Simulation summary

With LDA (VWN), we obtain for a substitutional Zn impurity at the As site in ThCr2Si2-type BaRu2As2 in I4/mmm (with 25% zinc) a N(E) within ~0.4 eV of EF of 0.552 states/eV per atom.
Calculations on a neutral Pt vacancy in Y7Pt2Se2 in Imm2 (33-atom cell) with r2SCAN+SOC yield a N(E) within ~0.4 eV of EF of 0.801 states/eV per atom.
Calculations on a neutral Sr-site vacancy (4-fold site) in Sr5Au2Ga in Fmmm (32-site supercell) with r²SCAN yield a N(E) within ~0.4 eV of EF of 0.696 states/eV per atom.
Calculations on a substitutional Cd impurity at the Pd site in Ba2SrPd in Immm (with 11.1% cadmium) with r²SCAN yield a N(E) within ~0.4 eV of EF of 0.845 states/eV per atom.
With r²SCAN, we obtain for a neutral Ni-site vacancy (site 3 of 3) in ZrNi5Al4 in P4/mmm (40-site supercell) a N(E) within ~0.4 eV of EF of 0.552 states/eV per atom.
Calculations on a neutral Ni-site vacancy (site 3 of 4) in Pt2PdNi9 in P4/mmm (48-site supercell) with GGA-PBEsol yield a N(E) within ~0.4 eV of EF of 1.498 states/eV per atom, a spin polarisation in the vicinity of the Fermi level of -53.84 %, a net spin magnetization integrated over the cell of 28.16 μB and a maximum spin magnetic moment on a single atom of 0.834 μB.
Calculations on a substitutional Y impurity at the Pt site in Pt2Al3 in P-3m1 (1 out of 12) with r2SCAN+SOC yield a N(E) within ~0.4 eV of EF of 0.194 states/eV per atom.
Calculations on a neutral Te antisite on the Sn site (site 3 of 3) in ZrSn3S7Te in P3m1 (36-site supercell) with r2SCAN+rVV10 yield a N(E) within ~0.4 eV of EF of 0.186 states/eV per atom.
Calculations on MgZrGa6 in P4/mmm with GGA-PBEsol yield a N(E) within ~0.4 eV of EF of 0.364 states/eV per atom.
Calculations on a neutral Pd vacancy in VPdS2 in P-6m2 (36-atom cell) with GGA-PBEsol yield a N(E) within ~0.4 eV of EF of 0.597 states/eV per atom.
Calculations on a substitutional Zn impurity at the Cu site in GdAuCu4 in F-43m (1 out of 16) with r²SCAN yield a N(E) within ~0.4 eV of EF of 0.441 states/eV per atom, a spin polarisation in the vicinity of the Fermi level of -7.80 %, a net spin magnetization integrated over the cell of 28.88 μB and a maximum spin magnetic moment on a single atom of 6.824 μB.
With r²SCAN, we obtain for a substitutional As impurity at the Ge site in Co4Ga3Ge in R3 (1 out of 4) a N(E) within ~0.4 eV of EF of 0.605 states/eV per atom, a spin polarisation in the vicinity of the Fermi level of -51.81 % and a maximum spin magnetic moment on a single atom of 1.006 μB.
Calculations on a neutral Ga antisite on the Fe site in Mn6FeGaN2 in Fm-3m (40-site supercell) with GGA-PBEsol (remark: doubtful) yield a N(E) within ~0.4 eV of EF of 0.882 states/eV per atom, a spin polarisation in the vicinity of the Fermi level of -10.65 %, a net spin magnetization integrated over the cell of 6.082 μB and a maximum spin magnetic moment on a single atom of 2.575 μB.
Calculations on a substitutional Ca impurity at the Mg site (7-fold site) in Ba2Mg6Sn3 in P31m (1 out of 18) with MS2 yield a N(E) within ~0.4 eV of EF of 0.367 states/eV per atom.
With DFT-LDA, we obtain for Y2Sc4Sn3O2 in I4/mmm a N(E) within ~0.4 eV of EF of 0.540 states/eV per atom.
Calculations on a substitutional In impurity at the Ag site in PtAg3 in Pm-3m (1 out of 24) with GGA-PBEsol yield a N(E) within ~0.4 eV of EF of 0.272 states/eV per atom.
Calculations on Ti2WCo in P4/mmm with r²SCAN yield a N(E) within ~0.4 eV of EF of 0.787 states/eV per atom, a spin polarisation in the vicinity of the Fermi level of 10.49 % and a maximum spin magnetic moment on a single atom of 1.201 μB.
With vdW-DF-C09, we obtain for a neutral C interstitial in IrPd3Ni4Si8 in Cm (32-atom cell) a N(E) within ~0.4 eV of EF of 0.306 states/eV per atom.
With r²SCAN, we obtain for Sc2Ir5P2 in P4/mmm a N(E) within ~0.4 eV of EF of 0.338 states/eV per atom.
With r²SCAN, we obtain for a substitutional Si impurity at the Ni site in β-NiAl (1 out of 16) a N(E) within ~0.4 eV of EF of 0.358 states/eV per atom.
With GGA-PBEsol, we obtain for Sc at a substitutional site (site 1 of 2) in Ti in C2/m (1 out of 36) a N(E) within ~0.4 eV of EF of 1.429 states/eV per atom.
Calculations on a substitutional Pt impurity at the Ni site (site 1 of 2) in δ-Ni2Si (1 out of 16) with GGA-PBEsol yield a N(E) within ~0.4 eV of EF of 0.407 states/eV per atom.
Calculations on a neutral C-site vacancy (next to 6 V) in TiVInC in P-3m1 (32-site supercell) with HSE yield a N(E) within ~0.4 eV of EF of 0.323 states/eV per atom.
Calculations on a substitutional Co impurity at the W site in D019 WIr3 (1 out of 6) with HSE yield a N(E) within ~0.4 eV of EF of 0.376 states/eV per atom, a spin polarisation in the vicinity of the Fermi level of -13.98 %, a net spin magnetization integrated over the cell of 3.233 μB and a maximum spin magnetic moment on a single atom of 2.504 μB.